| compound | space group | method | density of states N(E) averaged over approximately EF ± 0.4 eV [states/eV per atom] |
|---|---|---|---|
| Sc2ZrAl6 | P6/mmm | r2SCAN | 0.346 |